DFT results

DFT (PBEsol) run on AuO₂Y [P3m1, no. 156], constrained to the AuBiO₂ lattice finished: theoretical band gap Eg = 0.0 eV
DFT (PBE) run on Hg₃SSeTe [P3m1, no. 156] finished: enthalpy of formation = -0.1 eV atom⁻¹